Computed values

Hf$_{2}$TiGe$_{2}$ (P4/mbm) | HISS | DOS near E$_{F}$ (about ±0.2 eV): 0.506 states/eV per atom
Sr$_{3}$IrN$_{3}$ (P6$_{3}$/m), (0001) facet, film 13.1 angstroms in thickness | DFT-PBEsol | DOS near E$_{F}$ (about ±0.2 eV): 0.816 states/eV per atom
SrPd2Sb2 (P4/nmm), (100) surface, 9.3 Å film | DFT-r2SCAN | DOS near E$_{F}$ (about ±0.2 eV): 0.439 states/eV per atom
PdAg$_{4}$Sn (C2/m) | DFT-r2SCAN | DOS near E$_{F}$ (about ±0.2 eV): 0.298 states/eV per atom
CaCu$_{2}$Al (R3m), (11-20) facet, film 6.3 angstroms in thickness | DFT-PBEsol | DOS near E$_{F}$ (about ±0.2 eV): 0.537 states/eV per atom
Zr$_{6}$CN$_{2}$ (P-31m), (10-10) facet, film 19.6 angstroms in thickness | DFT-PBEsol | DOS near E$_{F}$ (about ±0.2 eV): 0.978 states/eV per atom
WCoGe (P-62m), (10-10) facet, film 10.4 angstroms in thickness | DFT-r2SCAN (remark: doubtful: the cells may differ in a second way, such as a distortion that only some of them made, so their differences needn't come from the stated change) | DOS near E$_{F}$ (about ±0.2 eV): 0.491 states/eV per atom | spin polarization ratio near the Fermi energy: 0.18 % | largest atomic spin magnetic moment: 1.345 μ_B
BaMg3 (P63/mmc) | DFT (LDA) | DOS near E$_{F}$ (about ±0.2 eV): 0.995 states/eV per atom
LaY$_{2}$ScIn$_{4}$ (R-3m), (10-10) facet, film 7.6 angstroms in thickness | r2SCAN+SOC | DOS near E$_{F}$ (about ±0.2 eV): 0.635 states/eV per atom
Ba3Al2Ge2 (Immm) | DFT-HSE06 | DOS near E$_{F}$ (about ±0.2 eV): 0.270 states/eV per atom
VNiGa (P-6m2) | MS-PBEl | DOS near E$_{F}$ (about ±0.2 eV): 0.956 states/eV per atom | average band velocity magnitude at E$_{F}$: 1.767 10⁵ m/s
Fe4Co3Pd (I4/mmm), (100) surface, 5.8 Å film | DFT-r2SCAN | DOS near E$_{F}$ (about ±0.2 eV): 0.512 states/eV per atom | spin polarization ratio near the Fermi energy: -65.75 % | largest atomic spin magnetic moment: 3.274 μ_B
MgMn2Rh3 (P4/mmm), (110) surface, 8.5 Å film | DFT-r2SCAN | DOS near E$_{F}$ (about ±0.2 eV): 0.945 states/eV per atom | spin polarization ratio near the Fermi energy: 36.48 % | largest atomic spin magnetic moment: 4.152 μ_B
La$_{4}$SbSe$_{2}$S (Imma), (110) facet, film 9.1 angstroms in thickness | HISS | DOS near E$_{F}$ (about ±0.2 eV): 0.335 states/eV per atom
LaGa$_{3}$Al (I4mm), (100) facet, film 4.5 angstroms in thickness | DFT (LDA) (remark: doubtful) | DOS near E$_{F}$ (about ±0.2 eV): 0.814 states/eV per atom
monoclinic NiCo2Se4 (C2/m), (001) surface, 10.5 Å film | DFT-PBEsol | DOS near E$_{F}$ (about ±0.2 eV): 0.945 states/eV per atom
Zr$_{3}$Sn (Pm-3m), (111) facet, film 15.3 angstroms in thickness | r2SCAN+SOC | DOS near E$_{F}$ (about ±0.2 eV): 1.067 states/eV per atom
NbMo$_{3}$ (R-3m), (0001) facet, film 4.6 angstroms in thickness | DFT-r2SCAN | DOS near E$_{F}$ (about ±0.2 eV): 1.119 states/eV per atom
Co$_{2}$ZnGe (P4/mmm), (110) facet, film 4.0 angstroms in thickness | HISS | DOS near E$_{F}$ (about ±0.2 eV): 0.247 states/eV per atom | spin polarization ratio near the Fermi energy: 20.23 % | largest atomic spin magnetic moment: 1.955 μ_B
Ta$_{4}$Ir (I4/m), (100) facet, film 10.7 angstroms in thickness | vdW-DF2 | DOS near E$_{F}$ (about ±0.2 eV): 0.952 states/eV per atom
LaPd$_{2}$Ga (R-3m), (10-10) facet, film 7.6 angstroms in thickness | DFT-r2SCAN | DOS near E$_{F}$ (about ±0.2 eV): 0.616 states/eV per atom
NbNiAs, thin (100)-oriented layer, thickness ~9 Å, Sb replacing the outermost As atoms | DFT-PBEsol | DOS near E$_{F}$ (about ±0.2 eV): 0.690 states/eV per atom
Ta$_{3}$Nb$_{4}$ (I4/mmm), (110) facet, film 9.3 angstroms in thickness | DFT-HSE06 | DOS near E$_{F}$ (about ±0.2 eV): 1.035 states/eV per atom
Sc$_{2}$SnN (R-3m), (11-20) facet, film 8.2 angstroms in thickness | DFT-HSE06 | DOS near E$_{F}$ (about ±0.2 eV): 0.389 states/eV per atom
full-Heusler ZrNi$_{2}$Sn | DFT (LDA) | DOS near E$_{F}$ (about ±0.2 eV): 0.582 states/eV per atom | average band velocity magnitude at E$_{F}$: 3.705 10⁵ m/s
RuCu$_{2}$Al$_{6}$ (P-3m1), (10-10) facet, film 10.5 angstroms in thickness | DFT-HSE06 | DOS near E$_{F}$ (about ±0.2 eV): 0.349 states/eV per atom
Sr$_{2}$PdGa$_{10}$ (I4/mmm), (101) facet, film 4.3 angstroms in thickness | SG4 | DOS near E$_{F}$ (about ±0.2 eV): 0.512 states/eV per atom
Heusler ScPd$_{2}$In, (110) facet, film 4.6 angstroms in thickness | r2SCAN+SOC | DOS near E$_{F}$ (about ±0.2 eV): 0.514 states/eV per atom
MgGa$_{5}$ (C2/m), (110) facet, film 14.7 angstroms in thickness | BEEF-vdW | DOS near E$_{F}$ (about ±0.2 eV): 0.381 states/eV per atom
ordered GaAs$_{0.5}$Sb$_{0.5}$ (P2$_{1}$), (100) facet, film 11.4 angstroms in thickness | DFT-PBEsol | DOS near E$_{F}$ (about ±0.2 eV): 0.259 states/eV per atom
HfCoSi (Pnma), (001) facet, film 10.5 angstroms in thickness | DFT-HSE06 | DOS near E$_{F}$ (about ±0.2 eV): 0.541 states/eV per atom
HfVS$_{2}$Se$_{2}$ (C2/m), two-dimensional crystal, 2 monolayers | rVV10 | DOS near E$_{F}$ (about ±0.2 eV): 0.445 states/eV per atom | spin polarization ratio near the Fermi energy: 85.73 % | largest atomic spin magnetic moment: 1.142 μ_B